DFT results

Q: What does rev-vdW-DF2 give for the band of the antisymmetric N-C stretch of CH3 bonded to N (mixed with the rock of CH3 bonded to N; 2 modes per cell) at the reacting site after the step Si-H* + HfCp(NMe2)3 → Si-Hf(C5H5)(NMe2)2* + HNMe2 on 2×1-reconstructed (100) face of silicon with one hydrogen atom chemisorbed on every dimer atom (supercell cross-section 1.2 nm²) (remark: the product may have lower forms)?
A: The harmonic wavenumber (intensity-weighted mean) is 1146 cm-1.

Q: What does DFT-PBEsol give for the band of the O-H stretch of hydrogen-bonded OH bonded to Si (the lower in wavenumber of 2 such; one mode per cell) at the reacting site before the step O-H* + O-SiH3* → (O)2SiH2* + H2 (earlier: SiH3(NiPr2) binds at O-H and loses NiPr2 as HNiPr2) on amorphous SiO₂ surface model (OH coverage = 4.1 nm⁻²) (supercell cross-section 1.5 nm²) (remark: such values missed their lab check in r2SCAN+rVV10; one small patch, and a learned potential made the glass)?
A: The harmonic wavenumber is 3197 cm-1.